Computed values

PBEsol predicts that the (110) surface of Ru2CoPtAl4 intermetallic in P4/mmm (8.4 Å thin film) has a work function of 4.9 eV. LDA predicts that the (001) surface of WGeSi in Cmcm (11.5 Å thin film) has a work function of 4.6 eV. As measured, WSi2 (I4/mmm) has a work function of 4.7 eV (approximate mid-value of reported values). optB88-vdW gives the (11-20) surface of beta-WSi2 (5.3 Å thin film) a work function of 4.9 eV. PBE predicts that a (110) film of zinc oxide (ZnO) (t ≈ 10 Å, outermost Zn atoms replaced with Cu) has a work function of 5.8 eV.